{"compound": "monoclinic In3Ga2As2Sb3", "space_group": "#8", "system": "uniaxial [100] strain of +1.5%", "method": "GGA-PBEsol", "ΔE vs. the undeformed cell [meV per atom]": 1.612, "uniaxial stress (tension positive) [GPa]": 1.204}
{"compound": "RbPb2PBr2", "space_group": "P-6m2", "system": "+1% biaxial strain in the (0001) plane", "method": "GGA-PBE", "a-axis length [Å]": 4.344, "unit cell dimension c [Å]": 12.47, "ρ [g/cc]": 5.628, "average nearest-neighbour interatomic distance [Å]": 3.202, "min. Br–1NN distance [Å]": 3.385, "maximum distance from Br to its first-shell neighbors [Å]": 3.393}
{"compound": "orthorhombic BaSrZrPbO6", "space_group": "#47", "method": "MACE-MPA-0 (machine-learned potential)", "remark": "without LO-TO splitting", "highest Γ-point phonon frequency [cm^-1]": 699}
{"compound": "tetragonal CsTiICl2", "space_group": "#123", "system": "uniaxial [100] strain of -1.5%", "method": "LDA (VWN)", "net spin moment [Bohr magnetons per atom]": 0.40}
{"compound": "monoclinic Al2AsSb", "space_group": "#8", "method": "GGA-PBEsol", "V/N [Å³ per atom]": 20.4}
{"compound": "GeSiO4", "space_group": "Cmmm", "system": "+1% uniaxial strain along [100]", "method": "vdW-DF-C09", "ΔE vs. the undeformed cell [meV per atom]": 1.266, "uniaxial stress (tension positive) [GPa]": 4.525}
{"compound": "orthorhombic NbWV2Ge8", "space_group": "#47", "method": "GGA-PBEsol", "ΔE_f [eV per atom]": -0.23}
{"compound": "tetragonal calcium lanthanum sulfide", "space_group": "#122", "system": "(001) plane strained biaxially by +2%", "method": "r²SCAN", "remark": "doubtful: the result may have an error that comes from the set-up or the analysis", "conduction-band effective mass [m0]": 0.77}
{"compound": "orthorhombic Sr2OBr2", "space_group": "#65", "method": "r²SCAN", "remark": "doubtful", "directional harmonic mean hole mass ⟨1/m_h*⟩⁻¹ [m0]": 1.528}
{"compound": "In4GaAlN6", "space_group": "Cm", "method": "optB88-vdW", "directional harmonic mean hole mass ⟨1/m_h*⟩⁻¹ [m0]": 0.261}
{"compound": "trigonal ZrWAlC", "space_group": "#156", "system": "P3m1 configuration, 33% heteroatomic pairs", "method": "rSCAN", "average DOS within approximately ±0.4 eV of the Fermi level [states/eV per atom]": 0.443}
{"compound": "trigonal TaMoSe2Te2", "space_group": "#156", "method": "optB88-vdW", "V/N [Å³ per atom]": 24.6}